Simulation summary

Task: estimate the DD-PBE0 on HSE06 geometries result for a vanadium-on-gallium substitution in monoclinic Ga2O3 (charge 0, spin 1, on the Ga site with 6 O at a mean 2.00 Å, about Cs symmetry, nucleus: Ga with 4 O at 1.83 to 1.86 Å, 3.43 Å from the atom with the most spin, mean of 2 alike).
Answer: ⁶⁹Ga quadrupole coupling constant 15.1 MHz and Voronoi spin population of the atom 0.001 electrons

Task: estimate the hybrid DFT (HSE06) result for the complex formed by an arsenic-on-nitrogen substitution and an arsenic-on-nitrogen substitution in hexagonal GaN (charge +1, spin 1/2, about Cs symmetry, nucleus: Ga with 3 N at 1.92 to 1.93 Å and 1 As at 2.28 Å, 2.28 Å from the atom with the most spin, mean of 2 alike).
Answer: ⁶⁹Ga quadrupole coupling constant 13.6 MHz, EFG asymmetry parameter η 0.15, Voronoi spin population of the atom 0.001 electrons, PAW-sphere s spin population of the atom -0.001 electrons, PAW-sphere p spin population of the atom -0.003 electrons and integrated d spin density inside the atomic PAW sphere 0.002 electrons